formula; case; method; shortest N-Ti bond length between adsorbate and surface [angstrom]
NH2 adsorbed on bare TiN(100); coverage 0.86 per nm², intact; RPBE; 1.97